Calculated properties

* diamond (carbon), tin-vacancy complex, lowest-energy configuration for each charge state: r²SCAN P_min (q = 0), lowest principal value of the elastic dipole tensor Pij (P > 0 for expansion) 1.8 eV, intermediate eigenvalue of the elastic dipole tensor in charge state 0 (positive for lattice expansion) 43.5 eV, highest principal component of the elastic dipole tensor, P_max (charge state 0, positive for expansion of the host) 43.5 eV
* diamond-cubic germanium, nitrogen-vacancy complex, lowest-energy configuration for each charge state: r²SCAN P_min (q = 0), lowest principal value of the elastic dipole tensor Pij (P > 0 for expansion) -27.3 eV, intermediate eigenvalue of the elastic dipole tensor in charge state 0 (positive for lattice expansion) -18.1 eV, highest principal component of the elastic dipole tensor, P_max (charge state 0, positive for expansion of the host) 0.6 eV
* wurtzite aluminium nitride (space group P6_3mc), complex of aluminum-site yttrium and aluminum-site boron, lowest-energy configuration for each charge state: r²SCAN (remark: not checked against measurements) lowest principal value of the force dipole tensor at defect charge q = +1, Fermi level at the top of the valence band (positive when it dilates the crystal) 3.9 eV, intermediate principal value of the elastic dipole tensor (positive = expansive) for charge state +1, Fermi level at the VBM 11.4 eV, highest principal component of the elastic dipole tensor, P_max (charge state +1, Fermi level at the valence band maximum, positive for expansion of the host) 17.5 eV
* α-quartz silicon(IV) oxide (space group P3_221), complex of oxygen-site nitrogen and silicon-site aluminum, lowest-energy configuration for each charge state: r²SCAN (remark: the supercell may bias an open shell's anisotropy; not checked against measurements) P_min (q = 0), lowest principal value of the elastic dipole tensor Pij (P > 0 for expansion) 0.7 eV, intermediate eigenvalue of the elastic dipole tensor in charge state 0 (positive for lattice expansion) 2.8 eV, highest principal component of the elastic dipole tensor, P_max (charge state 0, positive for expansion of the host) 6.4 eV
* B1 magnesium monoxide, complex of magnesium-site lithium and magnesium-site boron, lowest-energy configuration for each charge state: HSEsol (remark: the supercell may bias an open shell's anisotropy; not checked against measurements) lowest principal value of the force dipole tensor at defect charge q = +1, Fermi level at the top of the valence band (positive when it dilates the crystal) -1.6 eV, intermediate principal value of the elastic dipole tensor (positive = expansive) for charge state +1, Fermi level at the VBM -1.1 eV, highest principal component of the elastic dipole tensor, P_max (charge state +1, Fermi level at the valence band maximum, positive for expansion of the host) 6.7 eV
* 4H-carborundum (space group P6_3mc), complex of the hydrogen interstitial and silicon-site vanadium, lowest-energy configuration for each charge state: HSE06 (remark: not checked against measurements) lowest principal value of the force dipole tensor at defect charge q = +1, Fermi level at the top of the valence band (positive when it dilates the crystal) 4.0 eV, intermediate principal value of the elastic dipole tensor (positive = expansive) for charge state +1, Fermi level at the VBM 13.2 eV, highest principal component of the elastic dipole tensor, P_max (charge state +1, Fermi level at the valence band maximum, positive for expansion of the host) 13.9 eV
* bixbyite yttrium(III) oxide, complex of oxygen-site nitrogen and yttrium-site hafnium, lowest-energy configuration for each charge state: r²SCAN (remark: the supercell may bias an open shell's anisotropy; unreliable, as a carrier is only weakly bound; not checked against measurements) lowest principal value of the force dipole tensor at defect charge q = -1, Fermi level at the top of the valence band (positive when it dilates the crystal) -3.9 eV, intermediate principal value of the elastic dipole tensor (positive = expansive) for charge state -1, Fermi level at the VBM -1.8 eV, highest principal component of the elastic dipole tensor, P_max (charge state -1, Fermi level at the valence band maximum, positive for expansion of the host) -0.9 eV
* wurtzite zinc monoxide, complex of zinc-site silicon and zinc-site silver, lowest-energy configuration for each charge state: DD-r2SCAN (remark: not checked against measurements) lowest principal value of the force dipole tensor at defect charge q = +1, Fermi level at the top of the valence band (positive when it dilates the crystal) 4.2 eV, intermediate principal value of the elastic dipole tensor (positive = expansive) for charge state +1, Fermi level at the VBM 4.7 eV, highest principal component of the elastic dipole tensor, P_max (charge state +1, Fermi level at the valence band maximum, positive for expansion of the host) 7.4 eV
* wurtzite gallium mononitride, complex of the beryllium interstitial and gallium-site beryllium, lowest-energy configuration for each charge state: HSE06 (remark: not checked against measurements) lowest principal value of the force dipole tensor at defect charge q = +1, Fermi level at the top of the valence band (positive when it dilates the crystal) -6.0 eV, intermediate principal value of the elastic dipole tensor (positive = expansive) for charge state +1, Fermi level at the VBM -3.7 eV, highest principal component of the elastic dipole tensor, P_max (charge state +1, Fermi level at the valence band maximum, positive for expansion of the host) 3.1 eV
* baddeleyite (zirconium oxide), complex of zirconium-site yttrium and zirconium-site lanthanum, lowest-energy configuration for each charge state: DD-r2SCAN (remark: not checked against measurements) P_min (q = 0), lowest principal value of the elastic dipole tensor Pij (P > 0 for expansion) 17.9 eV, intermediate eigenvalue of the elastic dipole tensor in charge state 0 (positive for lattice expansion) 25.4 eV, highest principal component of the elastic dipole tensor, P_max (charge state 0, positive for expansion of the host) 33.0 eV
* zirconium(IV) silicate (space group I4_1/amd), complex of zirconium-site yttrium and silicon-site phosphorus, lowest-energy configuration for each charge state: HSEsol (remark: the pair may not be bound; not checked against measurements) lowest principal value of the force dipole tensor at defect charge q = -2, Fermi level at the top of the valence band (positive when it dilates the crystal) 16.4 eV, intermediate principal value of the elastic dipole tensor (positive = expansive) for charge state -2, Fermi level at the VBM 18.2 eV, highest principal component of the elastic dipole tensor, P_max (charge state -2, Fermi level at the valence band maximum, positive for expansion of the host) 27.0 eV
* bixbyite indium sesquioxide, complex of indium-site molybdenum and indium-site aluminum, lowest-energy configuration for each charge state: HSE06 (remark: not checked against measurements) lowest principal value of the force dipole tensor at defect charge q = +3, Fermi level at the top of the valence band (positive when it dilates the crystal) -13.1 eV, intermediate principal value of the elastic dipole tensor (positive = expansive) for charge state +3, Fermi level at the VBM -9.2 eV, highest principal component of the elastic dipole tensor, P_max (charge state +3, Fermi level at the valence band maximum, positive for expansion of the host) -7.4 eV
* beta-trisilicon tetranitride, iron interstitial, lowest-energy configuration for each charge state: r²SCAN (remark: the supercell may bias an open shell's anisotropy; not checked against measurements) P_min (q = 0), lowest principal value of the elastic dipole tensor Pij (P > 0 for expansion) -0.3 eV, intermediate eigenvalue of the elastic dipole tensor in charge state 0 (positive for lattice expansion) -0.3 eV, highest principal component of the elastic dipole tensor, P_max (charge state 0, positive for expansion of the host) 8.3 eV
* diamond cubic Si (space group Fd-3m), In on Si's site next to Pt on Si's site, in its lowest form at each charge: r²SCAN (remark: the spin is unsure) lowest principal value of the force dipole tensor at defect charge q = -1, Fermi level at the top of the valence band (positive when it dilates the crystal) -1.2 eV, intermediate principal value of the elastic dipole tensor (positive = expansive) for charge state -1, Fermi level at the VBM 1.3 eV, highest principal component of the elastic dipole tensor, P_max (charge state -1, Fermi level at the valence band maximum, positive for expansion of the host) 17.0 eV
* zinc-blende gallium monoarsenide, complex of arsenic-site silicon and arsenic-site selenium, lowest-energy configuration for each charge state: DD-r2SCAN P_min (q = 0), lowest principal value of the elastic dipole tensor Pij (P > 0 for expansion) 0.9 eV, intermediate eigenvalue of the elastic dipole tensor in charge state 0 (positive for lattice expansion) 1.0 eV, highest principal component of the elastic dipole tensor, P_max (charge state 0, positive for expansion of the host) 1.3 eV
* zinc-blende gallium monophosphide, complex of gallium-site zinc and phosphorus-site oxygen, lowest-energy configuration for each charge state: HSE06 (remark: not checked against measurements) P_min (q = 0), lowest principal value of the elastic dipole tensor Pij (P > 0 for expansion) -9.3 eV, intermediate eigenvalue of the elastic dipole tensor in charge state 0 (positive for lattice expansion) -9.3 eV, highest principal component of the elastic dipole tensor, P_max (charge state 0, positive for expansion of the host) -1.2 eV